Formula	Symmetry	System	Functional	Remark	Result
RbTaSBr4	C2	-	HSE06+D3	-	theoretical Eg (direct) 3.06 eV; theoretical electronic band gap Eg with SOC included 2.81 eV; mass per unit volume 4.98 g/cm^3; formation energy ΔEcp relative to the most competing phases 41 meV/atom
monoclinic intermetallic Ca3CuAg	P2_1/m	neutral missing Cu atom	r²SCAN+rVV10	-	total magnetic moment change ΔM upon vacancy formation 0.00 Bohr magnetons
triclinic bismuth niobate	-	Zn at an interstitial site	the study of a defect (r²SCAN, against HSE06's band edges)	-	E_form (mid-gap Fermi level, growth conditions favoring the defect) 1.20 eV; interstitial E_f at EF = Eg/2 (elemental chemical potential) 0.25 eV
Mg2TaN3	Cmc21	-	r²SCAN+rVV10	-	average volume per atom 13 Å^3/atom
orthorhombic lead dioxide	Pnma	N at an interstitial site	DFT-r2SCAN	-	binding energy Eb of one inserted N atom -0.95 eV; lattice volume expansion due to a single nitrogen interstitial 25.3 Å^3; net cell magnetic moment change ΔM for one added N atom 0.00 Bohr magnetons
triclinic Be35NiSe36 (beryllium nickel selenide)	P1	-	DFT-r2SCAN	-	maximum atomic magnetic moment μ_max 1.39 Bohr magnetons; μ0M 0.00 T; magnetic energy difference ΔE = E_other − EFM (lowest-energy other order) -4 meV per magnetic atom
tetragonal CdIn2GeN4	I-42m	Cd-on-In antisite	r²SCAN, against HSE06's band edges	-	acceptor level above the VBM 0.21 eV; deepest defect level measured from the nearest band edge 0.21 eV
orthorhombic LaNdSe3 (lanthanum neodymium selenide)	Pnma	-	a search for surface states (r²SCAN+rVV10)	4f levels left out	theoretical extent of unoccupied surface states into the band gap 0.00 eV; theoretical extent of occupied surface states into the band gap 0.00 eV; theoretical total in-gap energy width of surface states 0.00 eV
wurtzite-derived Zn2PN3	-	-	DFT-r2SCAN	-	mass per unit volume 5.40 g/cm^3; formation energy ΔEcp relative to the most competing phases -202 meV/atom; cohesive energy of the solid 3.98 eV atom⁻¹
trigonal Sc6Zr2O (scandium zirconium oxide)	P-3m1	-	DFT-r2SCAN	-	surface energy for the energetically favored orientation and termination 1.38 J/m²; work function of the most stable termination of the lowest-energy surface 3.75 eV
C5H7ON3S·3H2O	P-1	-	r²SCAN+rVV10	-	modulus of elasticity in shear 6 GPa; elastic modulus 17 GPa
orthorhombic TlScO2 (thallium scandium oxide)	Pmmn	-	DD-r²SCANH with spin-orbit coupling	-	theoretical bandgap 1.1 eV
tetragonal Sr8Bi5Br (strontium bismuth bromide)	I-4	neutral missing Sr atom	r²SCAN+rVV10	-	total magnetic moment change ΔM upon vacancy formation 0.00 Bohr magnetons
orthorhombic PbCuO2 (lead copper oxide)	Imma	(112) surface plane	DFT-r2SCAN	-	specific surface energy 0.7 J/m²
orthorhombic intermetallic Rh2Sn	Pnma	-	DFT-PBEsol	-	formation energy -0.4 eV atom⁻¹
LiMg4Sc(PO4)4	P-1	-	DFT-HSE06	-	theoretical Eg (direct) 6.57 eV
chalcopyrite silver gallium telluride	-	-	r²SCAN+rVV10	-	lowest E_f (antisite pair) 1.13 eV
rhombohedral Sr2PbV2O8 (strontium lead vanadium oxide)	R3m	-	r²SCAN+U	-	mass per unit volume 5.49 g/cm^3; formation energy ΔEcp relative to the most competing phases 4 meV/atom
orthorhombic lanthanum yttrium oxide	-	site: Y	r²SCAN+U ΔSCF, scaled to measurement	-	estimated position of the lowest-energy 4f–5d absorption of trivalent cerium 2.52 eV
triclinic Na2Se2O7	P-1	-	DFT-r2SCAN	-	net spin moment 0.0 Bohr magnetons per atom
Ca3YNi8	R3m	-	DFT (LDA)	-	average volume per atom 14 Å^3/atom
trigonal Cs2NbF6 (cesium niobium fluoride)	P-3m1	-	DFT-r2SCAN	the magnetic order is undecided	net spin moment 0.0 Bohr magnetons per atom
orthorhombic CsPdAs (cesium palladium arsenide)	Immm	-	DFT-r2SCAN	-	mass per unit volume 5.72 g/cm^3; formation energy ΔEcp relative to the most competing phases 185 meV/atom; cohesive energy of the solid 2.93 eV atom⁻¹; DOS at the Fermi level 0.38 per eV per atom
Zr3Ge2	P4/mbm	(111) surface	r²SCAN+rVV10	-	work function Φ 4.1 eV